First-principles data

When C2H4 adsorbed on an amorphous Al2O3 surface carrying 7.2 F per nm² (intact molecule, surface coverage 0.90 nm^-2) is calculated with r²SCAN+rVV10 (remark: one small patch, and a learned potential made the glass; the surface is metastable, as it has a lower form), the shortest C-Al bond length between adsorbate and surface is 2.55 Å, the largest Δr(C–C) upon adsorption is 0.012 Å and the largest C-H bond length change, adsorbed minus free molecule is 0.002 Å. When CHCHCHC* on Al-terminated Al3Ti(110) is calculated with rev-vdW-DF2, the minimum adsorbate–surface C–Al distance is 2.04 Å, the minimum adsorbate–surface C–Ti distance is 2.05 Å, the longest carbon-carbon bond length in the adsorbate is 1.44 Å and the C–H bond length in the adsorbate is 1.10 Å. When CH2OH adsorbed on θ-CuAl2(001) with Al termination is calculated with rev-vdW-DF2, the minimum adsorbate–surface C–Al distance is 2.06 Å, the minimum adsorbate–surface O–Al distance is 1.97 Å, the C–H bond length in the adsorbate is 1.10 Å, the C–O bond length in the adsorbate is 1.52 Å and the O–H bond length in the adsorbate is 0.98 Å. We ran rev-vdW-DF2 on CH3NCCH* on Al-terminated RuAl(100) and found that its minimum adsorbate–surface C–Al distance is 2.10 Å, its minimum adsorbate–surface C–Ru distance is 2.15 Å, its minimum adsorbate–surface N–Al distance is 2.07 Å, its C–H bond length in the adsorbate is 1.10 Å, its intra-adsorbate C–C bond length is 1.40 Å and its longest C-N bond length in the adsorbate is 1.47 Å. When adsorbed cyclic CH2CH2CH2CHCH on the Al3Sc(111) surface exposing both Al and Sc is calculated with rev-vdW-DF2, the minimum adsorbate–surface C–Al distance is 2.12 Å, the minimum adsorbate–surface C–Sc distance is 2.37 Å, the minimum adsorbate–surface H–Sc distance is 2.29 Å and the longest carbon-carbon bond length in the adsorbate is 1.57 Å. When HCO* on Al-terminated Al3Ta(110) is calculated with rev-vdW-DF2, the minimum adsorbate–surface C–Al distance is 2.08 Å, the minimum adsorbate–surface C–Ta distance is 2.14 Å, the minimum adsorbate–surface O–Al distance is 1.87 Å, the C–H bond length in the adsorbate is 1.10 Å and the C–O bond length in the adsorbate is 1.50 Å. We ran r²SCAN+rVV10 on SiMe4 adsorbed on bare AlN(10-10) (intact molecule, surface coverage 1.08 nm^-2) (remark: at best metastable, as a reacted form is lower in r2SCAN+rVV10) and found that its shortest C-Al bond length between adsorbate and surface is 2.53 Å, its largest C-H bond length change, adsorbed minus free molecule is 0.019 Å and its largest Si-C bond length change, adsorbed minus free molecule is -0.012 Å. When the Al(CH3CH(CH2)CH3)3Cl surface species on the (Al,Ni)-terminated NiAl(110) facet is calculated with rev-vdW-DF2, the minimum adsorbate–surface C–Al distance is 2.12 Å, the minimum adsorbate–surface Cl–Al distance is 2.52 Å, the longest Al-C bond length in the adsorbate is 2.42 Å, the longest carbon-carbon bond length in the adsorbate is 1.55 Å and the Al–Cl bond length in the adsorbate is 2.27 Å.